Simulation summary

formula  space group  case  method  remark  result
La₃Zn₂Sn₂  Immm  neutral interstitial tin, 35-atom supercell  optB88-vdW  doubtful: a label or description may not fit the structure that was computed  density of states N(E) averaged over approximately EF ± 0.4 eV 0.758 states/eV per atom
TiTa₂NbC₄(100) surface  I4̄m2  d_slab = 4.4 Å  DFT-PBEsol  -  workfunction 3.4 eV
Sr2MgBi2  Cmc21  (100) surface, 4.9 Å film  DFT-r2SCAN  -  surface formation energy 0.7 J/m^2
Sn3PtS3Se5  P3m1  Bi substituting for Pt, 1 in 4  r2SCAN+rVV10  doubtful: the moment doesn't fit the electron count, so bands are partly filled on this k-mesh  net spin magnetisation per cell 0.777 μ_B; largest atomic spin magnetic moment 0.097 μ_B
Ti₃GaAl₂  -  film with its surfaces parallel to the (100) planes, film thickness ca. 8 Å, Miller indices {112} in the underlying tetragonal lattice, In substitution at the outermost Al positions  WC+SOC  -  workfunction 4.2 eV
Cu₂SiS₃(100) surface  Imm2  d_slab = 10.9 Å  DFT (LDA)  -  conduction band minimum below the vacuum level 4.7 eV
LiMnPO₅  P1̄  substitutional nitrogen impurity at the phosphorus site, substitution level 1/4  optPBE-vdW  -  net spin magnetisation per cell 0.000 μ_B; largest atomic spin magnetic moment 2.430 μ_B
Ge₃Si₂C  I4̄m2  -  optB86b-vdW  -  density of states N(E) averaged over approximately EF ± 0.4 eV 0.073 states/eV per atom
BaMgF₄(010) surface  Cmc2₁  d_slab = 21.9 Å  DFT-r2SCAN  -  conduction band minimum below the vacuum level 0.9 eV
Cu2C3S3  P-1  Pd substituting for Cu (site 3 of 3), 1 in 8  DFT-PBEsol  doubtful: the cells may differ in a second way, such as a distortion that only some of them made, so their differences needn't come from the stated change  mean distance between the dopant and its 3 nearest neighbours 2.298 angstrom
Fe₂Si  P3̄m1  substitutional gallium impurity at the silicon site, substitution level 1/12  DFT-PBEsol  -  density of states N(E) averaged over approximately EF ± 0.4 eV 0.707 states/eV per atom; spin polarization near EF 22.40 %; net spin magnetisation per cell 23.23 μ_B; largest atomic spin magnetic moment 2.525 μ_B
ZrPdAg  I4mm  (110) surface, 9.8 Å film  DFT-HSE06  -  computed energy gap 0.0 eV